crystal	space group	system	functional	remark	result
VW2CN2(11-20) slab	P-6m2	8.5 Å thick layer	optB88-vdW	-	density of states within about 0.2 eV of the Fermi energy 0.446 states/eV per atom
B2 LaAg	-	-	DFT-HSE06	-	density of states within about 0.2 eV of the Fermi energy 0.632 states/eV per atom; average band velocity magnitude at EF 6.671 10⁵ m/s
Ba2NiO4	I4/mmm	(001) surface, 12.9 Å film	r2SCAN+rVV10	-	density of states within about 0.2 eV of the Fermi energy 0.881 states/eV per atom
Mn2Bi3(0001) slab	R-3c	8.7 Å thick layer	DFT-r2SCAN	-	density of states within about 0.2 eV of the Fermi energy 0.568 states/eV per atom; spin polarization near the Fermi level -6.82 %; largest on-site spin moment 4.457 μ_B
Ti2TaMo3	-	(110)-cut slab, thickness ≈ 9 Å	DFT-HSE06	-	density of states within about 0.2 eV of the Fermi energy 0.717 states/eV per atom
Au5Ag6Ga	-	(001)-cut slab, ~12 Å slab cut parallel to {110} of the tetragonal parent structure, with Li occupying the outermost Ag sites	BEEF-vdW	doubtful	density of states within about 0.2 eV of the Fermi energy 0.312 states/eV per atom
RhPt3	P4/mmm	(110) surface, 3.9 Å film	DFT-r2SCAN	-	density of states within about 0.2 eV of the Fermi energy 1.433 states/eV per atom
Zr2MoCu	P4/mmm	-	DFT-PBEsol	-	density of states within about 0.2 eV of the Fermi energy 0.871 states/eV per atom; average band velocity magnitude at EF 3.670 10⁵ m/s